Calculated properties

When YScO<sub>2</sub>Se in No. 11 is calculated with DFT-r2SCAN, the mean Bader charge (Y) is 2.15 e, the mean Bader charge (Sc) is 2.03 e, the mean Bader charge (O) is -1.39 e and the mean Bader charge (Se) is -1.40 e.

We ran DFT-r2SCAN on Ca<sub>2</sub>Rh<sub>5</sub>InB<sub>2</sub> in No. 127 and found that its mean Bader charge (Ca) is 1.32 e, its mean Bader charge (Rh) is -0.58 e, its mean Bader charge (In) is 0.38 e and its mean Bader charge (B) is -0.05 e.

When Ba3RhPt6B2 in R-3m is calculated with DFT-r2SCAN, the mean Bader charge (Ba) is 1.23 e, the mean Bader charge (Rh) is -0.49 e, the mean Bader charge (Pt) is -0.63 e and the mean Bader charge (B) is 0.30 e.

We ran DFT-r2SCAN on TaNi6Zn5 in Cmmm and found that its mean Bader charge (Ta) is 1.24 e, its mean Bader charge (Ni) is -0.36 e and its mean Bader charge (Zn) is 0.18 e.